DFT results

| Crystal | System | Method | Remark | Result |
|---|---|---|---|---|
| gaseous IrCl2(OH) | name: dichloro(hydroxo)iridium | ωB97M-V//ωB97X-D3(BJ) | a ground state's spin is unsure | weight of Ir-centered 5d orbitals in the vertical-ionization hole orbital 67 %; weight of Cl-centered 3p orbitals in the vertical-ionization hole orbital 29 %; root-mean-square orbital radius r_rms of the electron removed by vertical ionization 1.6 Å |
| gaseous Ir(acac)2 | name: bis(acetylacetonato)iridium | ωB97M-V//ωB97X-D3(BJ) | - | weight of Ir-centered 5d orbitals in the vertical-ionization hole orbital 82 %; weight of C-centered 2p orbitals in the vertical-ionization hole orbital 14 %; root-mean-square orbital radius r_rms of the electron removed by vertical ionization 1.6 Å |
| gaseous Ir(acac)(CO)2 | name: (acetylacetonato)dicarbonyliridium | ωB97M-V//ωB97X-D3(BJ) | - | weight of Ir-centered 5d orbitals in the vertical-ionization hole orbital 77 %; weight of Ir-centered 6s orbitals in the vertical-ionization hole orbital 19 %; root-mean-square orbital radius r_rms of the electron removed by vertical ionization 1.2 Å |
| gaseous Ir(Me-amd) | name: (N,N'-dimethylacetamidinato)iridium | ωB97M-V//ωB97X-D3(BJ) | - | weight of Ir-centered 5d orbitals in the vertical-ionization hole orbital 78 %; weight of N-centered 2p orbitals in the vertical-ionization hole orbital 18 %; root-mean-square orbital radius r_rms of the electron removed by vertical ionization 1.4 Å |
| gaseous Ir(Me-amd)(CO) | name: carbonyl(N,N'-dimethylacetamidinato)iridium | ωB97M-V//ωB97X-D3(BJ) | - | weight of Ir-centered 5d orbitals in the vertical-ionization hole orbital 61 %; weight of N-centered 2p orbitals in the vertical-ionization hole orbital 31 %; root-mean-square orbital radius r_rms of the electron removed by vertical ionization 1.6 Å |
| gaseous IrCl(OH) | name: chloro(hydroxo)iridium | ωB97M-V//ωB97X-D3(BJ) | not a one-electron transition, so may not be a spectrum's first strong band | weight of Ir-centered 5d orbitals in the vertical-ionization hole orbital 51 %; weight of Ir-centered 6s orbitals in the vertical-ionization hole orbital 44 %; root-mean-square orbital radius r_rms of the electron removed by vertical ionization 1.4 Å |
| gaseous Ir(CO)(NO) | name: carbonyl(nitrosyl)iridium | ωB97M-V//ωB97X-D3(BJ) | - | weight of Ir-centered 5d orbitals in the vertical-ionization hole orbital 75 %; weight of Ir-centered 6s orbitals in the vertical-ionization hole orbital 18 %; root-mean-square orbital radius r_rms of the electron removed by vertical ionization 1.3 Å |
| gaseous Ir(OH)2 | name: dihydroxoiridium | ωB97M-V//ωB97X-D3(BJ) | a ground state's spin is unsure; spin-contaminated | weight of Ir-centered 5d orbitals in the vertical-ionization hole orbital 54 %; weight of Ir-centered 6s orbitals in the vertical-ionization hole orbital 41 %; root-mean-square orbital radius r_rms of the electron removed by vertical ionization 1.4 Å |
| gaseous IrOBr2 | name: dibromooxoiridium | ωB97M-V//ωB97X-D3(BJ) | - | weight of Ir-centered 5d orbitals in the vertical-ionization hole orbital 53 %; weight of O-centered 2p orbitals in the vertical-ionization hole orbital 34 %; weight of Br-centered 4p orbitals in the vertical-ionization hole orbital 12 %; root-mean-square orbital radius r_rms of the electron removed by vertical ionization 1.6 Å |
| gaseous IrOI | name: iodooxoiridium | ωB97M-V//ωB97X-D3(BJ) | a ground state's spin is unsure; spin-contaminated | weight of Ir-centered 5d orbitals in the vertical-ionization hole orbital 43 %; weight of Ir-centered 6s orbitals in the vertical-ionization hole orbital 29 %; weight of O-centered 2p orbitals in the vertical-ionization hole orbital 25 %; root-mean-square orbital radius r_rms of the electron removed by vertical ionization 1.5 Å |
| gaseous Ir(allyl) | name: (allyl)iridium | ωB97M-V//ωB97X-D3(BJ) | - | weight of Ir-centered 5d orbitals in the vertical-ionization hole orbital 82 %; weight of Ir-centered 6s orbitals in the vertical-ionization hole orbital 13 %; root-mean-square orbital radius r_rms of the electron removed by vertical ionization 1.3 Å |
| gaseous IrCp(CO)(NMe3) | name: carbonyl(cyclopentadienyl)(trimethylamine)iridium | ωB97M-V//ωB97X-D3(BJ) | - | weight of Ir-centered 5d orbitals in the vertical-ionization hole orbital 48 %; weight of C-centered 2p orbitals in the vertical-ionization hole orbital 41 %; weight of O-centered 2p orbitals in the vertical-ionization hole orbital 6 %; root-mean-square orbital radius r_rms of the electron removed by vertical ionization 1.9 Å |
| gaseous Ir(CO)(PH3) | name: carbonyl(phosphine)iridium | ωB97M-V//ωB97X-D3(BJ) | - | weight of Ir-centered 5d orbitals in the vertical-ionization hole orbital 52 %; weight of Ir-centered 6s orbitals in the vertical-ionization hole orbital 43 %; root-mean-square orbital radius r_rms of the electron removed by vertical ionization 1.5 Å |
| gaseous IrMeF3 | name: trifluoro(methyl)iridium | ωB97M-V//ωB97X-D3(BJ) | a ground state's spin is unsure | weight of Ir-centered 5d orbitals in the vertical-ionization hole orbital 40 %; weight of C-centered 2p orbitals in the vertical-ionization hole orbital 25 %; weight of F-centered 2p orbitals in the vertical-ionization hole orbital 25 %; root-mean-square orbital radius r_rms of the electron removed by vertical ionization 1.7 Å |